We ran rev-vdW-DF2 on r²SCAN+rVV10 geometries on lone antimony atom on a free-standing one-layer 1H-MoS₂ membrane with a small pore of two neighbouring missing S columns (remark: the same calculation in r2SCAN+rVV10 missed its lab check) and found that its binding energy (at its deepest site, against the free atom, positive if bound) is 3.39 eV, its energy relative to the free atom (at the transition state for passing through) is -0.59 eV, its energy relative to an adatom on the pristine sheet (at its deepest site) is -2.90 eV and its energy relative to an adatom on the pristine sheet (at the transition state for passing through) is -0.10 eV.
We ran rev-vdW-DF2 on r²SCAN+rVV10 geometries on one Au atom on free-standing monolayer 1H-WS2 with a vacancy of one W and all its six S neighbours (remark: the same calculation in r2SCAN+rVV10 missed its lab check; the empty opening is metastable) and found that its binding energy (at its deepest site, against the free atom, positive if bound) is 6.10 eV and its energy relative to an adatom on the pristine sheet (at its deepest site) is -5.28 eV.
We ran r²SCAN on interstitial B paired with W substituting for Cu in Cu (Fm3̄m) (supercell, N_sites = 108) (remark: not checked against measurements; the lone B has another site of nearly the same energy) and found that its binding energy (of the most stable configuration found, positive if they attract) is 0.578 eV.
When single Ti atom on freestanding monolayer h-BN with a divacancy is calculated with HSE06+rVV10 on r²SCAN+rVV10 geometries (remark: the same calculation in r2SCAN+rVV10 missed its lab check), the binding energy (at its deepest site, against the free atom, positive if bound) is 8.71 eV, the energy relative to the free atom (at the transition state for passing through) is -8.07 eV, the energy relative to an adatom on the pristine sheet (at its deepest site) is -8.01 eV and the energy relative to an adatom on the pristine sheet (at the transition state for passing through) is -7.38 eV.
When one Cu atom on suspended single-layer 1T-SnS₂ with a closest-spaced pair of V_S, one per face is calculated with rev-vdW-DF2 on r²SCAN+rVV10 geometries (remark: the same calculation in r2SCAN+rVV10 missed its lab check), the binding energy (at its deepest site, against the free atom, positive if bound) is 3.02 eV, the energy relative to the free atom (at the transition state for passing through) is -2.11 eV, the energy relative to an adatom on the pristine sheet (at its deepest site) is -0.16 eV and the energy relative to an adatom on the pristine sheet (at the transition state for passing through) is 0.75 eV.
We ran r²SCAN on a pair of substitutional titanium atoms on the Mo sublattice of Mo (Im3̄m) (108-site supercell, 5.24 Å apart, on lattice sites 5.23 Å apart, sharing no host neighbours) (remark: this method missed its lab check on indium's pairs in Cu and Ag) and found that its binding energy (positive if they attract) is -0.029 eV.
When one Ir atom on free-standing monolayer 1H-MoS2 with O in place of both S atoms of one column is calculated with RPBE on r²SCAN+rVV10 geometries (remark: the same calculation in r2SCAN+rVV10 missed its lab check; a site away from the opening is lower), the binding energy (at its deepest site, against the free atom, positive if bound) is 1.80 eV and the energy relative to an adatom on the pristine sheet (at its deepest site) is 0.64 eV.
When the N-O pair (N off-centre on a vacant Ni site and O off-centre on a vacant Ni site) in NiAl (Pm-3m) (CsCl type structure, 108-site supercell, 2.72 Å apart, on lattice sites 2.86 Å apart, sharing no host neighbours, N beside 1 Ni and 4 Al, O beside 4 Al) is calculated with PBEsol on rescaled r²SCAN geometries (remark: not checked against measurements; may include binding to the vacancies beside the guests; the interaction reaches far, so further shells and periodic images may matter), the binding energy (positive if they attract) is 1.249 eV.
We ran HSE06+rVV10 on r²SCAN+rVV10 geometries on one Fe atom on free-standing monolayer 1H-WSe2 with two neighbouring Se vacancies in the upper face (remark: the same calculation in r2SCAN+rVV10 missed its lab check) and found that its binding energy (at its deepest site, against the free atom, positive if bound) is 3.25 eV, its energy relative to the free atom (at the transition state for passing through) is 0.09 eV, its energy relative to an adatom on the pristine sheet (at its deepest site) is -2.90 eV and its energy relative to an adatom on the pristine sheet (at the transition state for passing through) is 0.43 eV.
When 1H-TaS₂ monolayer, free-standing, with one top-side S point vacancy and one Ni atom is calculated with RPBE on rev-vdW-DF2 geometries (remark: the same calculation in r2SCAN+rVV10 missed its lab check), the binding energy (at its deepest site, against the free atom, positive if bound) is 3.60 eV, the energy relative to the free atom (at the transition state for passing through) is -1.39 eV, the energy relative to an adatom on the pristine sheet (at its deepest site) is -0.15 eV and the energy relative to an adatom on the pristine sheet (at the transition state for passing through) is 2.06 eV.
We ran rev-vdW-DF2 on r²SCAN+rVV10 geometries on 1H-WS₂ monolayer, free-standing, with one top-side S point vacancy and one Y atom (remark: the same calculation in r2SCAN+rVV10 missed its lab check) and found that its binding energy (at its deepest site, against the free atom, positive if bound) is 5.18 eV, its energy relative to the free atom (at the transition state for passing through) is 2.76 eV, its energy relative to an adatom on the pristine sheet (at its deepest site) is -3.25 eV and its energy relative to an adatom on the pristine sheet (at the transition state for passing through) is 4.69 eV.
We ran rev-vdW-DF2 on one Sb atom on free-standing monolayer 1H-NbS2 with one S vacancy in the upper face (remark: the same calculation in r2SCAN+rVV10 missed its lab check) and found that its binding energy (at its deepest site, against the free atom, positive if bound) is 2.96 eV, its energy relative to the free atom (at the transition state for passing through) is 0.93 eV, its energy relative to bulk Sb (at its deepest site) is -0.04 eV, its energy relative to bulk Sb (at the transition state for passing through) is 3.86 eV, its energy relative to an adatom on the pristine sheet (at its deepest site) is -0.02 eV and its energy relative to an adatom on the pristine sheet (at the transition state for passing through) is 3.88 eV.
When 1H-WSe₂ monolayer, free-standing, with one top-side Se point vacancy and one Li atom is calculated with r²SCAN+rVV10 (remark: this method missed its lab check), the binding energy (at its deepest site, against the free atom, positive if bound) is 2.35 eV, the energy relative to bulk Li (at its deepest site) is -0.72 eV and the energy relative to an adatom on the pristine sheet (at its deepest site) is -1.15 eV.
When one W atom on free-standing pristine monolayer 1H-MoS2, at 2% biaxial tension is calculated with RPBE on r²SCAN+rVV10 geometries (remark: the same calculation in r2SCAN+rVV10 missed its lab check; a lower state that displaces an atom of the sheet isn't counted), the binding energy (at its deepest site, against the free atom, positive if bound) is 3.46 eV.
When one Mg atom on a perfect GaSe monolayer without a substrate is calculated with RPBE on r²SCAN+rVV10 geometries (remark: the same calculation in r2SCAN+rVV10 missed its lab check), the binding energy (at its deepest site, against the free atom, positive if bound) is -0.13 eV and the energy relative to the free atom (at the transition state for passing through) is 1.85 eV.
When the Ti-N pair (Ti on Al's site and interstitial N) in Al (Fm-3m) (108-site supercell, 3.51 Å apart, sharing 2 host neighbours, N beside 4 Al) is calculated with PBEsol on rescaled r²SCAN geometries (remark: not checked against measurements; takes r2SCAN's k-mesh correction, which is too large for this functional; the interaction reaches far, so further shells and periodic images may matter), the binding energy (positive if they attract) is -0.156 eV.
When one Co atom on free-standing monolayer h-BN with a four-atom hole (one N and its three neighbours) whose 6 rim atoms are replaced by O is calculated with HSE06+rVV10 on r²SCAN+rVV10 geometries (remark: the same calculation in r2SCAN+rVV10 missed its lab check), the binding energy (at its deepest site, against the free atom, positive if bound) is 0.27 eV, the energy relative to the free atom (at the transition state for passing through) is 0.33 eV, the energy relative to an adatom on the pristine sheet (at its deepest site) is -0.01 eV and the energy relative to an adatom on the pristine sheet (at the transition state for passing through) is 0.59 eV.
We ran HSE06+rVV10 on r²SCAN+rVV10 geometries on one Hf atom on a free-standing 1H-MoS₂ sheet with a MoS3 vacancy complex cut from the top side, three S neighbours of the missing Mo being absent (remark: the same calculation in r2SCAN+rVV10 missed its lab check) and found that its binding energy (at its deepest site, against the free atom, positive if bound) is 8.93 eV and its energy relative to an adatom on the pristine sheet (at its deepest site) is -6.30 eV.
We ran HSE06+rVV10 on r²SCAN+rVV10 geometries on one Zr atom on free-standing graphene with a single C vacancy whose 3 rim atoms are replaced by N (remark: the same calculation in r2SCAN+rVV10 missed its lab check) and found that its binding energy (at its deepest site, against the free atom, positive if bound) is 6.37 eV, its energy relative to the free atom (at the transition state for passing through) is -4.16 eV, its energy relative to an adatom on the pristine sheet (at its deepest site) is -4.37 eV and its energy relative to an adatom on the pristine sheet (at the transition state for passing through) is -2.15 eV.
We ran RPBE on r²SCAN+rVV10 geometries on one Mg adatom on free-standing monolayer h-BN with a tetravacancy (one N and its three neighbours removed) with O substituted at all 6 rim sites (remark: the same calculation in r2SCAN+rVV10 missed its lab check) and found that its binding energy (at its deepest site, against the free atom, positive if bound) is -0.05 eV and its energy relative to an adatom on the pristine sheet (at its deepest site) is 0.00 eV.
We ran r²SCAN+rVV10 on lone Zr atom on a substrate-free pristine 1H-WS₂ single layer (remark: this method missed its lab check) and found that its binding energy (at its deepest site, against the free atom, positive if bound) is 2.22 eV, its energy relative to the free atom (at the transition state for passing through) is 1.32 eV, its energy relative to bulk Zr (at its deepest site) is 3.73 eV and its energy relative to bulk Zr (at the transition state for passing through) is 7.28 eV.
We ran r²SCAN+rVV10 on an isolated Co atom on suspended defect-free graphene, strained 6% biaxially in tension (remark: this method missed its lab check) and found that its binding energy (at its deepest site, against the free atom, positive if bound) is 1.42 eV, its energy relative to the free atom (at the transition state for passing through) is 0.99 eV, its energy relative to bulk Co (at its deepest site) is 3.48 eV and its energy relative to bulk Co (at the transition state for passing through) is 5.89 eV.
When one Ca atom on free-standing pristine monolayer 1H-NbS2 is calculated with rev-vdW-DF2 (remark: the same calculation in r2SCAN+rVV10 missed its lab check), the binding energy (at its deepest site, against the free atom, positive if bound) is 5.18 eV, the energy relative to the free atom (at the transition state for passing through) is -0.26 eV, the energy relative to bulk Ca (at its deepest site) is -3.31 eV and the energy relative to bulk Ca (at the transition state for passing through) is 1.61 eV.
When one Pd atom on free-standing nanoporous graphene with a pore made by removing one carbon hexagon, its 6 rim atoms replaced by O is calculated with RPBE on r²SCAN+rVV10 geometries (remark: the same calculation in r2SCAN+rVV10 missed its lab check), the binding energy (at its deepest site, against the free atom, positive if bound) is 0.90 eV, the energy relative to the free atom (at the transition state for passing through) is 0.10 eV, the energy relative to an adatom on the pristine sheet (at its deepest site) is -0.24 eV and the energy relative to an adatom on the pristine sheet (at the transition state for passing through) is 0.75 eV.